r2SCAN meta-GGA gives CoRuRh2Ir4 (space group P2/m) an electrons per atom (filled shells, Co 3d) of 7.6, a band centre from the Fermi level (filled shells, Co 3d) of -2.73 eV, an electrons per atom (filled shells, Ru 4d) of 7.2, a band centre from the Fermi level (filled shells, Ru 4d) of -3.16 eV, an electrons per atom (filled shells, Rh 4d) of 8.2 and a band centre from the Fermi level (filled shells, Rh 4d) of -3.20 eV.
r2SCAN meta-GGA predicts that intermetallic RhIrPt (space group P4/nmm, no. 129) has a resistivity times mean free path along worst axis of 6.02 ×10⁻¹⁶ Ω m².
r2SCAN meta-GGA gives B2 ScCu (space group Pm-3m, no. 221) a bulk modulus of 96 GPa.
r2SCAN+rVV10 gives CsBiSiS4 (space group P21/c, no. 14) a calculated least direct gap with spin-orbit coupling of 2.21 eV.